DFT results

Hf$_{3}$TiN$_{4}$ in No. 123, neutral missing N atom (next to 2 Hf and 4 Ti), supercell size: 32 atoms; PBEsol+DMFT; largest lasting magnetic moment of any d shell in the paramagnetic regime 0.141 Bohr magnetons; max. instantaneous d moment 1.489 Bohr magnetons
Ba$_{3}$Ag$_{2}$Sn$_{2}$ in No. 12, (0 1 0) face, 9.9 Å thick layer; HSE06; electron work function 2.6 eV
Ag2CdSnSe4 in I-42m, Bi substituting for Se, 1 in 20; AM05 (remark: doubtful: the moment doesn't fit the electron count, so bands are partly filled on this k-mesh); total spin magnetic moment of the cell 0.749 Bohr magnetons; highest spin magnetic moment among all atomic sites 0.193 Bohr magnetons
Ag4Sn in I4/m, (110) surface, 4.6 Å film; PBEsol; surface energy 1.1 J m⁻²
Sc$_{2}$AsSb in No. 166, (11-20) face, 7.9 Å thick layer; PET-OMat-S (machine-learned potential); surface energy 1.1 J m⁻²
Co3CuAl4 in P4/mmm; PBEsol; bulk modulus 174 GPa
Zr$_{3}$GeO$_{8}$ in No. 121, Re incorporated on the Zr sublattice (4-fold site), 16.7% Re-doped; HSE06; lattice parameter c 10.51 angstrom; mean dopant-site bond length (CN = 4) 1.999 angstrom; change in average atomic volume -0.010 %
WV2O6 in P42/mnm, Cl substituting for O (site 1 of 2), 1 in 24; HSE06; total spin magnetic moment of the cell 17 Bohr magnetons; highest spin magnetic moment among all atomic sites 1.970 Bohr magnetons
Ti$_{2}$Ru in No. 63, (0 1 0) face, 13.2 Å thick layer; PBEsol; electron work function 4.5 eV
Sc$_{5}$Ge$_{2}$Te$_{2}$ in No. 64, neutral missing Te atom, supercell size: 36 atoms; r²SCAN; electronic density of states near the Fermi level (within about 0.4 eV) 0.863 states/eV per atom
La$_{2}$Zn$_{3}$AlGe$_{4}$ in No. 115; PET-MAD-S 1.6 (machine-learned potential); Hill-averaged shear modulus G$_{H}$ 22.10 GPa; aggregate Young's modulus Y (VRH) 60.45 GPa; C$_{11}$ 85.94 GPa; C$_{12}$ 69.46 GPa; C$_{13}$ 65.73 GPa; C$_{33}$ 115.2 GPa
CoCuAl$_{3}$ in No. 160, (11-20) face, 5.5 Å thick layer; EAM (force field); surface energy 1.3 J m⁻²
Ti3TaAl4 in C2/m; TM; electronic density of states near the Fermi level (within about 0.4 eV) 0.738 states/eV per atom
Rh$_{2}$In$_{3}$ in No. 164, (0001) face, 5.5 Å thick layer; r²SCAN; electronic density of states near the Fermi level (within about 0.2 eV) 0.461 states/eV per atom
Ca$_{3}$AuAl$_{3}$Ge$_{2}$ in No. 157, Zn incorporated on the Al sublattice, 1 out of 9; r²SCAN; electronic density of states near the Fermi level (within about 0.4 eV) 0.158 states/eV per atom
Y$_{2}$CuAl$_{3}$ in No. 156; r²SCAN; V/N 21 Å³/atom
CsK$_{2}$OsO$_{4}$ in No. 119, (1 0 0) face, 9.6 Å thick layer; HSE06; CBM depth below vacuum 3.4 eV
FePd2Au in P4/mmm; rMS-RPBEl; calculated bandgap energy 0.0 eV
PbSn3Te4 in Cmmm; SG4; E$_{form}$ -0.3 eV/atom
Mn2Fe3Ni2 in C2/m, (100) surface, 4.9 Å film; LDA (remark: not the ground state); calculated bandgap energy 0.0 eV
BaAgSn in No. 129; r²SCAN+SOC; electronic density of states near the Fermi level (within about 0.2 eV) 0.612 states/eV per atom
BaSbSe$_{2}$F in No. 14, nanosheet, thickness 1 layer; HSE06+D3; CBM depth below vacuum 3.9 eV
Zr3NbC2N2 in P-6m2; r²SCAN; V/N 12 Å³/atom
MnSeF in No. 156, nanosheet, number of layers: 2; HSE06; calculated bandgap energy 0.0 eV